First-principles data

The S–vacancy complex (S_O–V_O) in monoclinic hafnium dioxide (at O sites with 3 Hf neighbors (average 2.08 Å) and 3 Hf neighbors (average 2.08 Å), spin moment 1 μB in the +3 charge state and 0 μB in the +2 charge state, with the +2 charge state in a metastable structure) was studied in HISS (remark: it has rearranged away from the named sites; one charge is never the lowest (negative U)), where its total mass-weighted distortion ΔQ (+3/+2) equals 2.93 amu^½ Å and its maximum atomic displacement between charge states +3 and +2 equals 0.26 angstrom.